Calculated properties

| compound | functional | remark | result |
|---|---|---|---|
| gas-phase negative ion formation via e⁻ + HfF3(NH2) → HfF2(NH2)⁻ + F | ωB97M-V//ωB97X-D3(BJ) | not checked against measurements | thermochemical threshold at 0 K 6.14 eV |
| the gas-phase dissociation AlMe2(nBu)⁻ → AlMe2 + nBu⁻ | ωB97M-V//ωB97X-D3(BJ) | not checked against measurements; the ion is at best metastable | D(0 K) 3.34 eV |